Calculated properties

rev-vdW-DF2 gives SiH2I2 adsorbed on Si-terminated C54-TiSi2(111) precovered with 15.4 F per nm² (1.36 nm² cell) (remark: the surface itself rearranges; the layer rearranges into a lower form than its reference; the layer has a lower arrangement that the search missed; may include a further rebuilding of the surface) a longest I-Si bond length within the adsorbate of 2.46 Å and a Si-H bond length within the adsorbate of 1.49 Å. r2SCAN+rVV10 predicts that a top Al atom (originally bonded to 6 F) carrying 3 hfac (the surface has 3 F fewer) on α-AlF3(01-12) at the hexacoordinated surface site (cell area 1.92 nm²) (remark: a state may be metastable) has a Bader charge of the Al atom of 2.64 e, a total Bader charge of the ligands of -2.61 e, an outward displacement of the Al atom of 1.63 Å, a length of the Al atom's shortest bond to the surface of 1.74 Å and a number of the Al atom's remaining bonds to the surface of 2. PBEsol on HSE06 geometries gives C_Al–Y_Al in alpha-aluminium oxide (space group R-3c) (charge 0, spin 1/2, about C1 symmetry, nucleus: O with 1 C at 1.38 Å, 2 Al at 1.94 to 2.17 Å and 1 Y at 2.29 Å, 1.38 Å from the atom with the most spin) an isotropic ¹⁷O hyperfine coupling a of -10.9 MHz, an axial ¹⁷O hyperfine coupling b (A∥ = a + 2b) of -14.5 MHz, a quadrupole coupling eQVzz/h of ¹⁷O of -8.62 MHz and a net spin on the atom (in its Voronoi cell) of 0.082 electrons. r2SCAN meta-GGA gives ideal, defect-free fcc Ir (pure uniaxial strain normal to (331) at 0 K, in the smallest cell, which cannot slip) (remark: not checked against measurements) an ideal tensile strength (the highest normal stress) of 47.3 GPa. DD-r2SCAN gives Ga_As–H_i in gallium(III) arsenide (GaAs) (total magnetic moment 1 μB for q = 0 and 0 μB for q = -1) (remark: such barriers missed their lab check, and real ones can be far lower) a classical capture barrier from the configuration-coordinate curves (electron capture at charge 0) of 0.32 eV, a Marcus capture barrier (electron capture at charge 0) of 0.56 eV and a Marcus capture barrier (hole capture at charge -1) of 0.08 eV. LAK ΔSCF on r2SCAN geometries predicts that a Ga atom (neighbours O at 1.82, 1.82 and 1.94 Å; H at 1.63 Å; nearest metal In at 3.10 Å; 1.63 Å from the defect) at an O vacancy holding one H (charge +1; as H on metal; the missing O was bonded to 1 In and 2 Ga; nearest metals Ga at 1.7 Å, Ga at 2.2 Å, In at 2.3 Å, In at 3.0 Å and Zn at 3.4 Å) in amorphous In-Ga-Zn oxide (In:Ga:Zn = 2:1:1) (remark: not checked against measurements; a learned potential made the glass; without the cell's charged background, about 0.2 eV higher per unit of positive charge) has a core-level Ga 2p binding-energy shift (relative to its element's mean in the defect-free film) of -0.02 eV. ωB97M-V/SMD//B3LYP-D4 predicts that the NH3-assisted Ge-Si hydrolysis step in aqueous etching of SiGe (modeled by the Ge(SiH3)3-SiH3 cluster) (with 3 extra water molecules treated explicitly, 1 mol L⁻¹ etchant, direct pathway involving no adduct) (remark: this method missed its lab check; ωB97M-V's barriers for Ge and SiGe are far above those from measured etch rates) has a Gibbs energy barrier at 25 °C (largest rise from the reactants or any minimum reached first) of 186.4 kJ/mol, a log10 of the Eyring rate per bond in s⁻¹ (25 °C, 1 mol/L of etchant) of -19.9 and a log10 of the second-order Eyring rate constant per bond in L mol⁻¹ s⁻¹ (25 °C, dilute limit) of -19.9. r2SCAN+rVV10 gives an iron adatom on palladium (100) (remark: this method missed its lab check on metal adatoms; the slab's magnetism may be an artefact) an adsorption energy from the free atom (negative if bound) of -4.876 eV. transition-state theory with Eckart tunneling on ωB97M-V//ωB97X-D3(BJ) predicts that the gas-phase protolysis Ti(CH3)Cl3 + HN(CH3)2 → Ti(N(CH3)2)Cl3 + CH4 (remark: this method missed its lab check on rates) has a log10 of the rate constant in cm³ molecule⁻¹ s⁻¹ (100 °C, high-pressure limit) of -22.8, a log10 of the rate constant in cm³ molecule⁻¹ s⁻¹ (200 °C, high-pressure limit) of -21.3, a log10 of the rate constant in cm³ molecule⁻¹ s⁻¹ (300 °C, high-pressure limit) of -20.2 and a log10 of the rate constant in cm³ molecule⁻¹ s⁻¹ (400 °C, high-pressure limit) of -19.4. DFT (PBEsol) gives substitutional Mn on the Al site at the Σ3 (111)[1-10] symmetric tilt grain boundary of CsCl-type RuAl (0.62 nm² per solute atom) (remark: not checked against measurements; the fracture surfaces are metastable) a Rice-Wang change in the work of separation per solute atom (negative if embrittling) (solute at its most stable site on either fracture surface) of 0.15 eV. HSE06 on r2SCAN geometries predicts that an O atom (bonded to 3 In; to 3 In and 1 Ga without the defect; 2.04 Å from the defect) at an O vacancy (charge +2; the missing O was bonded to 2 In and 2 Zn; nearest metals Zn at 2.2 Å, In at 2.3 Å, In at 2.5 Å, Zn at 2.5 Å and In at 3.4 Å) in In-Ga-Zn oxide (amorphous, 10:1:1 metal atomic ratio) (remark: such values missed their lab check; a learned potential made the glass) has a quadrupole coupling C_Q of ¹⁷O of 5.90 MHz. HSE06 hybrid DFT gives substitutional indium (In_Al) near the interface in an amorphous Al2O3-on-InGa3Zn2O8 stack, both layers amorphous (site in the amorphous InGa3Zn2O8 film, 0.1 Å off interface 1, CN = 5 (O)) (remark: one site in one model; shallow levels aren't counted) a stable charge across the gap of amorphous InGa3Zn2O8 of 0.00 e. rev-vdW-DF2 predicts that C2 on the Al-terminated (100) surface of NiAl has a shortest bond from adsorbate C to surface Al of 1.98 Å, a shortest bond from adsorbate C to surface Ni of 2.29 Å and a C-C bond length within the adsorbate of 1.38 Å. DD-r2SCAN gives Ge_La–N_O in hexagonal lanthanum(III) oxide (lowest-energy configuration for each charge state) (remark: not checked against measurements) a relaxation volume (charge +3, Fermi level at the valence band top) of 5.3 Å³ and a relaxation volume (charge +3, Fermi level at the conduction band bottom) of 6.7 Å³. r2SCAN+rVV10 predicts that a 6-atom Nb nanocluster on β-Si3N4(10-10) whose surface holds 4.5 NH2 and 4.5 NH per nm² (lowest-energy 3D or upright configuration) has a shortest Nb-Nb distance within the cluster of 2.31 Å, a shortest distance to a surface H atom of 2.22 Å, a net Bader charge on the cluster of 0.38 e, a net Hirshfeld spin moment on the cluster of 0.1 μB and an adhesion energy against the free cluster frozen in this shape (positive if bound) of 4.52 eV. r2SCAN+rVV10 predicts that initially bare HfO2(-111) (monoclinic phase) + 1.5 HBr/nm² adsorbed (cell area 1.31 nm²) has a shift of the vacuum level from the unmodified surface (against the potential deep in the slab) of 0.24 eV. HSE06 hybrid DFT predicts that an Ir_Ti center in tetragonal strontium titanium oxide (charge 0, spin 1/2, about C1 symmetry, nucleus: Ir with 6 O at 1.95 to 2.01 Å, part of the defect and with the most spin) (remark: some of the distortion may be the host's own) has a net spin on the atom (in its Voronoi cell) of 0.646 electrons, a net s spin on the atom (in its PAW sphere) of 0.037 electrons, a net p spin on the atom (in its PAW sphere) of 0.004 electrons and a net d spin on the atom (in its PAW sphere) of 0.654 electrons. HSE06 on r2SCAN geometries predicts that an O atom (bonded to 2 In and 1 Ga; 2.90 Å from the defect) at interstitial H (charge -1; as a hydroxyl; nearest metals Ga at 2.5 Å, Ga at 2.5 Å, In at 2.6 Å, In at 2.7 Å and In at 2.8 Å) in In-Ga-Zn oxide (amorphous, 4:1:1 metal atomic ratio) (remark: such values missed their lab check; a learned potential made the glass; the structure isn't a minimum in HSE06; metals trap two of the electrons, and in HSE06 such forms are almost never as stable as charge +1) has a quadrupole coupling C_Q of ¹⁷O of 4.74 MHz. r2SCAN meta-GGA gives Al_Si substitutional defect at the coincidence-site interface of tetragonal-phase MoSi2(110) and Ti-terminated TiN(111) (substitutional at the Si site under greatest compression, 0.71 nm² per solute, 4:9 supercell matching, rotation 0.1°, in-plane strain in TiN of 0.9% and 0.6%) (remark: not checked against measurements; an idealized interface, with no sites tried inside the TiN) a segregation energy from a substitutional site in bulk MoSi2 (negative if bound) of 0.37 eV. HSE06 hybrid DFT gives As on Ge's site next to interstitial H in rutile GeO2 (space group P42/mnm) (charge +1, spin 1/2, about C1 symmetry, nucleus: O with 2 Ge at 1.87 to 1.92 Å and 1 As at 1.95 Å, 1.95 Å from the atom with the most spin) (remark: this charge is never the stable one) a net p spin on the atom (in its PAW sphere) of 0.098 electrons. rev-vdW-DF2//r2SCAN+rVV10 gives the reaction Zr(C2H5)3* + F* → Zr vacancy + ZrF(C2H5)3(g) at a top Zr atom (originally bonded to 6 F) on β-ZrF4 (-111) surface (cell area 1.80 nm²) (remark: not checked against measurements) a desorption energy of the etch product of 1.25 eV. LAK on r2SCAN geometries gives an In atom (bonded to 6 O; 3.73 Å from the defect) at an O vacancy with one H 2.2 Å away (charge -1; as H on metal; the missing O was bonded to 2 In and 1 Zn; the metals nearest to the vacant site are In at 1.6 Å, In at 1.8 Å, Zn at 2.3 Å, In at 3.2 Å and In at 3.3 Å) in amorphous indium-zinc oxide (1:1 In:Zn) (remark: such values missed their lab check, which had only other elements; a learned potential made the glass; the structure isn't a minimum in HSE06; it may ionize in a larger cell; metals trap two of the electrons, and in HSE06 such forms are almost never as stable as charge +1) a quadrupole coupling C_Q of ¹¹⁵In of 236 MHz. LAK on r2SCAN geometries gives an O atom (bonded to 1 In, 1 Ga and 2 Zn; 3.49 Å from the defect) at an O vacancy (charge 0; the missing O was bonded to 2 Ga; nearest metals Ga at 1.7 Å, Ga at 1.7 Å, Zn at 2.7 Å, Ga at 2.9 Å and Zn at 3.1 Å) in amorphous In-Ga-Zn oxide (In:Ga:Zn = 1:4:1) (remark: such values missed their lab check; a learned potential made the glass) a quadrupole coupling C_Q of ¹⁷O of -1.90 MHz. DFT (PBEsol) gives a random distribution of Mo on the Si sublattice of tetragonal molybdenum disilicide (MoSi2) (space group I4/mmm) (3.2 per 100 lattice sites, i.e. 5% of the Si sublattice, ferromagnetic initialization) (remark: relaxed without spin) a density of 6.52 g/cm³ and a volume change from the perfect crystal with as many sites (uncertain by 0.5 points or more) of 1.4 %. DFT (PBEsol) predicts that the band of the C-H stretch of CH2 bonded to two C (the higher in wavenumber of 2 such; one mode per cell) at the reacting site after the step Ru(chd)(CO)3 → Ru(chd)(CO)2* + CO (chd = 1,3-cyclohexadiene) on α-cristobalite SiO2(101) with 4.9 single silanols per nm² (1.6 nm² cell) (remark: the product may have lower forms) has a mean length of the stretching bonds of 1.104 Å. ωB97X-D3(BJ) gives the gas-phase silylation Co(acac)2 + SiH2Cl2 → Co(SiHCl2)(acac) + Hacac (Hacac: acetylacetone (enol), acac: acetylacetonate) an activation entropy at 298 K and 1 bar (from separated reactants, quartet path) of -158.8 J/(mol K) and a zero-point contribution to the activation enthalpy (from separated reactants, quartet path) of -5.9 kJ/mol. r2SCAN ΔSCF gives Mg on Si's site next to S on C's site in 4H-SiC (space group P63mc) (4H polytype, charge 0, on the Si site with 4 C at 1.88 to 1.89 Å and the C site with 4 Si at 1.89 Å, atom: S with 3 Si at 2.15 to 2.16 Å and 1 Mg at 2.34 Å, part of the defect) (remark: such values missed their lab check, which had only other elements) a core-level S 2p binding-energy shift (relative to S on C's site at charge +2) of -1.32 eV, an initial-state part of the S 2p shift (relative to S on C's site at charge +2) of -1.42 eV and a final-state (screening) part of the S 2p shift (relative to S on C's site at charge +2) of 0.10 eV. DD-RSH-CAM predicts that a Ni_i center in cubic ordered Mg0.25Zn0.75Se (space group P-43m) (alloy with an ordered atomic arrangement) (remark: a lower state may be missing; this method missed its lab check on levels) has a zero phonon line (electron capture at charge +2) of 1.81 eV, a relaxation energy (electron capture at charge +2) of 0.39 eV, an emission peak if radiative (electron capture at charge +2) of 1.42 eV and an emission width at 300 K (electron capture at charge +2) of 0.35 eV. r2SCAN meta-GGA predicts that vacancy-mediated aluminum self-diffusion in tetragonal niobium trialuminide (NbAl3) (space group I4/mmm) (self-diffusion, element-rich limits from the pure elements or the onset of spontaneous vacancy formation, other compounds neglected) (remark: this method missed its lab check; diffusion in real samples may be far faster) has an activation energy of diffusion with equilibrium vacancies (Nb-rich) of 2.82 eV and an activation energy of diffusion with equilibrium vacancies (Al-rich) of 3.47 eV. r2SCAN+rVV10 gives (CH3)3SiCl adsorbed on bare Cu(110) (not dissociated, surface concentration 0.93E14 cm-2) a shortest bond from adsorbate Cl to surface Cu of 2.42 Å and a largest change in Si-Cl bond length on adsorption of 0.050 Å. DD-PBE0 on r2SCAN geometries predicts that an extra Rh atom in amorphous CaMgSi2O6 (mean over cells' lowest sites) (remark: not checked against measurements; a learned potential made the glass) has a transition level above valence band (+3/+2) of 2.99 eV, a transition level above valence band (+2/+1) of 4.06 eV, a transition level above valence band (+1/0) of 4.98 eV and a transition level above valence band (0/-1) of 5.06 eV. rev-vdW-DF2 gives the reaction MoO2Br2* + Si* → MoO2Br* + SiBr* on Si-terminated Mo3Si(110) precovered with 17.7 Si per nm² (1.35 nm² cell) (remark: this method missed its lab check on clean surfaces' barriers; the surface itself rearranges; the layer rearranges into a higher form than its reference, and a lower one may exist; the search may have missed a lower arrangement of the layer; a lower path, on which other bonds change too, may exist) a reverse activation barrier from the separately adsorbed products of 0.87 eV and an energy of the transition state less that on the clean surface, both relative to the gas of 0.87 eV.